Calculated properties

Compound, System, Method, Remark, Result
α-cristobalite SiO2(101) slab with single (Q3) silanols at a coverage of 4.9 nm⁻², "C atom (in C7H11HfO2; bonded to 3 C and Hf) of the adsorbed product of the step O-Hf(MeCp)2(OMe)* + H2O → O-Hf(MeCp)(OH)(OMe)* + MeCpH (earlier: Hf(MeCp)2Me(OMe) binds at O-H and loses Me as CH4), adsorbed at an areal density of 0.61/nm²", r²SCAN on r²SCAN+rVV10 geometries, the product may have lower forms, "ground-state Bader charge of C -0.22 e; Q_Bader of C (final state, incl. core-hole charge) -1.25 e; core-hole-induced increase in the adsorbate's Bader electron count (overestimates CT) 0.09"
clean Ru(0001), "C atom (in C8H10ORu; bonded to H, 2 C and Ru; one of 5 alike) of reacted RuCpEt(CO)2 (split into C8H10ORu (on Ru) and CO (on Ru)), adsorbed at an areal density of 0.99/nm²", r²SCAN on r²SCAN+rVV10 geometries, "other products may be lower; a charge-transfer final state, so the main line may lie higher", "Q_Bader of C (final state, incl. core-hole charge) -1.23 e; core-hole-induced increase in the adsorbate's Bader electron count (overestimates CT) 0.81"